PBEsol ΔSCF on r²SCAN+rVV10 geometries gives a C atom (in CH3; bonded to 3 H, and to Si of the surface) of reacted AlMeCl2 (split into AlCl2 (on Si) and CH3 (on Si)) on bare Si(100), with buckled dimers (p(2×2)) (coverage 0.85 per nm²) (remark: not checked against measurements; other products may be lower) a core-level C 1s binding-energy shift (relative to C bonded to 3 H and Al in gaseous AlMeCl2) of -1.62 eV.

DD-RSH-CAM predicts that O-site H (H_O) in bixbyite dysprosia (remark: the host's gap may be too wide; this method missed its lab check; 4f levels left out) has an E(+/-) - E_VBM of 5.75 eV and an E_CBM - E(+/-) of 0.98 eV.

harmonic transition-state theory on r²SCAN+rVV10//rev-vdW-DF2 gives the reaction Cu(Me-amd)* → Cu(CH3NC(CH3)NCH2)* + H* on Al-terminated θ-CuAl2(001) (Me-amd: N,N'-dimethylacetamidinate) (remark: the same calculation in rev-vdW-DF2 missed its lab check on barriers; the surface itself rearranges) a base-10 logarithm of the forward reaction rate constant in s⁻¹ at 200 °C of 6.8, a base-10 logarithm of the forward reaction rate constant in s⁻¹ at 300 °C of 7.5, a base-10 logarithm of the forward reaction rate constant in s⁻¹ at 400 °C of 8.0, a lg(k_rev/s⁻¹) at 300 °C, site-normalised, unit coverages of 8.8 and a log10 of the reactive sticking coefficient at 300 °C of 0.0.

transition-state theory on optB88-vdW//r²SCAN+rVV10 (no better than guessing on published processes) predicts that the initial uptake of bis(cyclopentadienyl)dihydridomolybdenum after the inhibitor acetylacetone (enol) (100 Pa; a full layer wherever it stays) on bare TiN(100) versus amorphous SiO2 with 4.1 OH per nm² (precursor at 10 Pa) (remark: r2SCAN+rVV10 missed its lab check on sticking probabilities; first steps on ideal surfaces, not a film's selectivity; one patch of a glass that a learned potential made; the limits are for a further step that takes 1 s or no time; the slab has a lower form; this approach missed its lab check on selectivity; uptake on SiO2 may be too high; uptake on TiN(100) may be too low) has a lower limit of the base-10 logarithm of the rate of uptake on TiN(100) relative to that on SiO2 at 150 °C of -60.3, a lower limit of the base-10 logarithm of the rate of uptake on TiN(100) relative to that on SiO2 at 250 °C of -48.6, an upper limit of the common logarithm of the ratio of the uptake rate on the (100) surface of TiN to that on SiO2 at 150 °C of -57.4 and an upper limit of the common logarithm of the ratio of the uptake rate on the (100) surface of TiN to that on SiO2 at 250 °C of -46.5.

ωB97M-V//r²SCAN+rVV10 predicts that O3 on clean β-Si3N4(0001) (molecular adsorption, coverage 0.67 nm⁻²) (remark: not checked against measurements; the surface is metastable, as it has a lower form; at best metastable, as a reacted form is lower in r2SCAN+rVV10) has an Ead (negative values indicate attraction to the surface) of -3.16 eV.

r²SCAN + spin-orbit coupling + Boltzmann transport with a constant mean free path predicts that tetragonal Hf2Hg (I4/mmm) (crystal structure from r2SCAN) (remark: the same calculation in r2SCAN missed its lab check; the lattice has imaginary phonons at 295 K in one or more functionals; the mean Hall coefficient's sign depends on the scattering that is assumed) has an ordinary Hall coefficient for B ∥ a and ωcτ ≪ 1 at 295 K (RH < 0 for electrons) of 1.29 ×10⁻¹⁰ m³/C, an initial slope dρ_H/dB of the ordinary Hall resistivity at 295 K for B ∥ c (negative if electron-like) of 0.105 ×10⁻¹⁰ m³/C and an ordinary RH at 295 K (low-field limit, directional average, negative if electron-like) of 0.898 ×10⁻¹⁰ m³/C.

PBEsol on HSE06 geometries gives the Mg–vacancy complex (Mg_Zn–Va_Zn) in wurtzite zinc(II) oxide (charge 0, spin 1, about C1 symmetry, nucleus: Zn with 4 O at 1.94 to 2.00 Å, 3.97 Å from the atom with the most spin) (remark: the isotropic part lacks core polarization) a ⁶⁷Zn isotropic hyperfine interaction A_iso of -7.78 MHz and a ⁶⁷Zn dipolar hyperfine coupling T (A∥ = a_iso + 2T) of -1.07 MHz.

LAK on r²SCAN geometries gives a Zn atom (bonded to 4 O; 3.75 Å from the defect) at interstitial H (charge -1; as a hydroxyl; nearest metals Zn at 2.2 Å, Zn at 2.4 Å, In at 2.8 Å, Ga at 2.9 Å and Zn at 3.1 Å) in InGaZnO4 in the amorphous phase (remark: such values missed their lab check; a learned potential made the glass; metals trap two of the electrons, and in HSE06 such forms are almost never as stable as charge +1; includes a lasting rearrangement of the glass) a C_Q (e²qQ/h) of ⁶⁷Zn of 23.2 MHz.

HSE06 ΔSCF on r²SCAN+rVV10 geometries predicts that a Hf atom (in C11H13Hf; bonded to 11 C, and to O of the surface) of the adsorbed product of the step O-H* + HfCp2Me2 → O-Hf(C5H5)2Me* + CH4 on hydroxylated monoclinic HfO2(-111), with 2.3 terminal OH and 2.3 bridging OH per nm² (coverage 0.76 per nm²) (remark: not checked against measurements; the product may have lower forms; less sure for a transition metal in a compound) has a core-level Hf 4f7/2 binding-energy shift (relative to Hf bonded to 12 C in gaseous HfCp2Me2) of -0.24 eV.

r²SCAN+rVV10//rev-vdW-DF2 gives CH3NCH(a) → CH2NCH(a) + H(a) on the Si-terminated (10-12) face of TaSi2 (remark: the same calculation in rev-vdW-DF2 missed its lab check) an Ea from the adsorbed reactant of 1.34 eV.

harmonic transition-state theory on RPBE//rev-vdW-DF2 predicts that the reaction Al(N(CH3)2)2(iPr-amd)* → Al(N(CH3)2)(iPr-amd)* + N(CH3)2* on Al/Co-terminated CoAl(110) (iPr-amd: N,N'-diisopropylacetamidinate) has a lg(k_rev/s⁻¹) at 300 °C, site-normalised, unit coverages of -0.3 and a log10 of the reactive sticking coefficient at 300 °C of -18.8.

a collision-limit estimate on ωB97M-V//PBE0-D3(BJ) predicts that the gas-phase reaction [GaMe2(NEtMe)]2 → 2 GaMe2(NEtMe) (remark: not checked against measurements) has a maximum possible log10 k∞ at 200 °C, k∞ in s⁻¹ of 0.7, a maximum possible log10 k∞ at 300 °C, k∞ in s⁻¹ of 4.2 and a maximum possible log10 k∞ at 400 °C, k∞ in s⁻¹ of 6.6.

binary-encounter-Bethe (BEB) theory on Hartree-Fock orbitals with an ωB97M-V threshold gives gaseous Ir(acac)3 (name: tris(acetylacetonato)iridium) (remark: not checked against measurements; Hartree-Fock's electronic state may differ from DFT's) a total electron ionization cross section at 8 eV of 0.491 Å², a total electron ionization cross section at 10 eV of 1.61 Å², a total electron ionization cross section at 12 eV of 3.23 Å², a total electron ionization cross section at 15 eV of 6.54 Å², a total electron ionization cross section at 20 eV of 15.7 Å² and a total electron ionization cross section at 30 eV of 30.6 Å².

harmonic transition-state theory on r²SCAN+rVV10//rev-vdW-DF2 gives the reaction AlH(CH3)2I* + ScI2* → Al(CH3)2I* + ScHI2* on Al/Sc-terminated Al3Sc(111) (remark: the same calculation in rev-vdW-DF2 missed its lab check on barriers; the barrier may be too low, as DFT didn't follow the whole path) a lg(k_rev/s⁻¹) at 300 °C, site-normalised, unit coverages of 11.4.

ωB97X-D3(BJ) predicts that the transition state of the gas-phase protolysis Si(CH3)3(N(CH3)2) + N2H4 → Si(CH3)3(NHNH2) + HN(CH3)2 (singlet path) has a length of the developing hydrogen–nitrogen bond of 1.19 Å and a Mayer bond order of the incipient H···N bond of 0.56.

transition-state theory with Eckart tunneling on ωB97M-V//ωB97X-D3(BJ) gives the gas-phase oxidative addition Ir(acac)(cod) + HCl → IrH(acac)(cod)Cl (acac: acetylacetonate, cod: 1,5-cyclooctadiene) (remark: this method missed its lab check on rates; may be far slower at low pressure) a log10 of the high-pressure-limit rate constant (cm³ molecule⁻¹ s⁻¹) at 100 °C of -18.9, a log10 of the high-pressure-limit rate constant (cm³ molecule⁻¹ s⁻¹) at 200 °C of -17.7, a log10 of the high-pressure-limit rate constant (cm³ molecule⁻¹ s⁻¹) at 300 °C of -17.0 and a log10 of the high-pressure-limit rate constant (cm³ molecule⁻¹ s⁻¹) at 400 °C of -16.4.